Calculated properties

With PBEsol, we obtain for CrHf2Si2 (#12) (opposite spins on successive (010) layers) a net magnetic moment of 0.00 μB/atom.
With LDA, we obtain for Bi2FeY6 (#189) a net magnetic moment of 0.00 μB/atom.
Calculations on Co3NbRuTa (#160) with MS1 yield a net magnetic moment of 0.73 μB/atom.
Calculations on Cu3Fe (#63) with PBEsol yield a net magnetic moment of 0.00 μB/atom.
Calculations on Au2Fe3 (#123) with HSE06 yield a net magnetic moment of 1.96 μB/atom.
With vdW-DF-C09, we obtain for Co2CrGaO6 (#146) ((0001)-plane biaxial strain: +1.6%) a net magnetic moment of 0.30 μB/atom.
Calculations on CoIrTi4 (#123) with r²SCAN (remark: doubtful) yield a net magnetic moment of 0.08 μB/atom.
Calculations on NbAl2Co (I4/mmm) (spins alternating (110) planes) with rMS-RPBEl yield a net magnetic moment of 0.00 μB/atom.
Calculations on AsMnNb (#189) with LDA (remark: not the ground state; doubtful: it relaxed to a cell whose proportions differ from the given one's by over 8%) yield a net magnetic moment of 0.14 μB/atom.
Calculations on NiWO4 (P2/c) with sX-LDA yield a net magnetic moment of 0.33 μB/atom.
Calculations on Co4RuZr (#216) ((001)-plane biaxial strain: -2%) with PBEsol yield a net magnetic moment of 1.04 μB/atom.
Calculations on AlCa2CoO6 (#12) (at the lattice parameters of Ca2IrAlO6) with vdW-DF2 yield a net magnetic moment of 0.20 μB/atom.